With ωB97M-V//PBE0-D3(BJ), we obtain for the gas-phase reaction Ti(NMe2)4 → TiH(NMe2)3 + MeN=CH2 (remark: not checked against measurements) a reaction enthalpy at 298 K of 184.2 kJ/mol, a Gibbs energy of reaction at 298 K and 1 bar of 135 kJ/mol, a Gibbs energy of reaction at 500 K and 1 bar of 98 kJ/mol and a Gibbs energy of reaction at 700 K and 1 bar of 62 kJ/mol.
Calculations on the gas-phase reaction Ge(NEt2)4 + NH3 → Ge(NH2)(NEt2)3 + HNEt2 with r2SCAN-D4//PBE0-D3(BJ) (remark: not checked against measurements) yield a reaction enthalpy at 298 K of -4.8 kJ/mol.
With ωB97M-V//PBE0-D3(BJ), we obtain for the gas-phase reaction SiH3(OMe) → SiH2 + MeOH (remark: not checked against measurements) a reaction enthalpy at 298 K of 308.7 kJ/mol, a Gibbs energy of reaction at 298 K and 1 bar of 264 kJ/mol, a Gibbs energy of reaction at 500 K and 1 bar of 233 kJ/mol and a Gibbs energy of reaction at 700 K and 1 bar of 203 kJ/mol.
Calculations on the gas-phase reaction SnH3(NCO) → SnH2 + HNCO with PBE0-D3(BJ) (remark: not checked against measurements) yield a reaction enthalpy at 298 K of 121.2 kJ/mol and a reaction entropy at 298 K and 1 bar of 138 J/(mol K).
With PW6B95-D3(BJ)//ωB97X-D3(BJ), we obtain for the gas-phase reaction CoCp(CO)2 + Si(NH2)4 → Co(NH2)(CO)2 + Si(NH2)3(cyclo[CHCHCHCHCH]) (second reactant: a molecular model of an amino group; surface modeled: silicon nitride) (remark: not checked against measurements; a ground state's spin is unsure) a reaction enthalpy at 298 K of 222.8 kJ/mol.
Calculations on the silyl-transfer reaction WF6 + SiHCl3 → W(SiCl3)F5 + HF in the gas phase with PBE0-D3(BJ)//ωB97X-D3(BJ) (remark: not checked against measurements) yield a reaction enthalpy at 298 K of 159.1 kJ/mol.
Calculations on the gas-phase reaction CH3CH(CH3)CH(CH3)CH3 → 2 CH3CHCH3 with CCSD(T)//PBE0-D3(BJ) (remark: not checked against measurements) yield a reaction enthalpy at 298 K of 352.4 kJ/mol.
Calculations on the gas-phase oxidative addition RhCl(PF3)2 + N2H4 → Rh(NH2)2Cl(PF3)2 with PW6B95-D3(BJ)//ωB97X-D3(BJ) (remark: the same calculation in ωB97M-V missed its lab check on transition metals' reaction enthalpies; a species has a lower, rearranged form; the path may end in a higher isomer of the product; a species is a high-lying triplet, not what would really form) yield a reaction enthalpy at 298 K of 0.8 kJ/mol.
Calculations on the gas-phase reaction SnH3I → SnH2 + HI with CCSD(T)//PBE0-D3(BJ) (remark: not checked against measurements) yield a reaction enthalpy at 298 K of 174.7 kJ/mol.
With ωB97M-V//PBE0-D3(BJ), we obtain for the gas-phase reaction CH3N(CH3)CHCHN(CH3)CH3 → CH3N(CH3)CHCHNCH3 + CH3 a reaction enthalpy at 298 K of 243.6 kJ/mol.
Calculations on the gas-phase reaction cyclo[CH(SiI3)CHCHCHCH] → Cp + SiI3 with ωB97M(2)//PBE0-D3(BJ) (remark: not checked against measurements) yield a reaction enthalpy at 298 K of 294.6 kJ/mol.
Calculations on the gas-phase reaction SnCl3(NMe2) → SnHCl3 + MeN=CH2 with ωB97M-V//PBE0-D3(BJ) (remark: not checked against measurements) yield a reaction enthalpy at 298 K of 96.8 kJ/mol, a Gibbs energy of reaction at 298 K and 1 bar of 49 kJ/mol, a Gibbs energy of reaction at 500 K and 1 bar of 14 kJ/mol and a Gibbs energy of reaction at 700 K and 1 bar of -21 kJ/mol.
Calculations on the gas-phase reaction SiMe2Cl2 + HF → SiMe2FCl + HCl with ωB97M-V//PBE0-D3(BJ) yield a reaction enthalpy at 298 K of -45.7 kJ/mol, a Gibbs energy of reaction at 298 K and 1 bar of -48 kJ/mol, a Gibbs energy of reaction at 500 K and 1 bar of -50 kJ/mol and a Gibbs energy of reaction at 700 K and 1 bar of -51 kJ/mol.
Calculations on gas-phase abstraction from Si2H6 by atomic hydrogen to form SiH3SiH2 and H2 with CCSD(T)//ωB97X-D3(BJ) yield a reaction enthalpy at 298 K of -63.1 kJ/mol.
Calculations on the gas-phase abstraction Pt(MeCp)(CH3)3 + H → Pt(MeCp)(CH2)(CH3)2 + H2 with PBE0-D3(BJ)//ωB97X-D3(BJ) (remark: the same calculation in ωB97M-V missed its lab check on transition metals' reaction enthalpies) yield a reaction enthalpy at 298 K of -13.1 kJ/mol.
Calculations on the gas-phase oxidative-addition pathway from Ni(PF3)3 + SiH4 to NiH(SiH3)(PF3)3 with r2SCAN-D4//ωB97X-D3(BJ) (remark: the same calculation in ωB97M-V missed its lab check on transition metals' reaction enthalpies; a species has a lower, rearranged form; a species is a high-lying triplet, not what would really form) yield a reaction enthalpy at 298 K of 147.1 kJ/mol.
Calculations on the gas-phase reaction AsI3 + H2O → AsI2(OH) + HI with CCSD(T)//PBE0-D3(BJ) (remark: not checked against measurements) yield a reaction enthalpy at 298 K of 52.2 kJ/mol.
Calculations on the gas-phase reaction Sn(OtBu)2 → Sn(OH)(OtBu) + Me2C=CH2 with ωB97M(2)//PBE0-D3(BJ) (remark: not checked against measurements) yield a reaction enthalpy at 298 K of 61.2 kJ/mol.
With PBE0-D3(BJ), we obtain for the gas-phase reaction GaMe2(O2CH) → GaHMe2 + CO2 (remark: not checked against measurements) a reaction enthalpy at 298 K of 112.8 kJ/mol and a reaction entropy at 298 K and 1 bar of 153 J/(mol K).
Calculations on the gas-phase reaction Ti(CH3CH(CH3)O)4 → TiH(CH3CH(CH3)O)3 + CH3C(CH3)O with ωB97M(2)//PBE0-D3(BJ) (remark: not checked against measurements) yield a reaction enthalpy at 298 K of 201.1 kJ/mol.
Calculations on the gas-phase reaction W(NEtMe)6 + H2O → W(NEtMe)5(OH) + HNEtMe with ωB97M(2)//PBE0-D3(BJ) (remark: not checked against measurements) yield a reaction enthalpy at 298 K of -38.2 kJ/mol.
Calculations on the gas-phase reaction MoCp(CO)2(NO) → Mo(CO)2(NO) + Cp with r2SCAN-D4//PBE0-D3(BJ) (remark: not checked against measurements) yield a reaction enthalpy at 298 K of 472.5 kJ/mol.
With r2SCAN-D4//PBE0-D3(BJ), we obtain for the gas-phase reaction SiH3(NSi2H6) + HF → SiH3F + disilazane (NSi2H6: disilylamido) (remark: not checked against measurements) a reaction enthalpy at 298 K of -68.0 kJ/mol.
Calculations on the gas-phase reaction SiH3(NEt2) + H2O → SiH2(NEt2)(OH) + H2 with CCSD(T)//PBE0-D3(BJ) yield a reaction enthalpy at 298 K of -98.8 kJ/mol.